First-principles data

[r2SCAN+rVV10//rev-vdW-DF2] the reaction HF* → F* + H* on Ru(0001) precovered with 9.8 O per nm², 1.02 nm² cell (remark: the same calculation in rev-vdW-DF2 missed its lab check on clean surfaces' barriers): barrier height from the adsorbed reactant to the transition state = 1.01 eV, Ea,rev (from separately adsorbed products) = 0.80 eV, transition-state level on the energy profile, with the gas-phase reactant as zero = 0.32 eV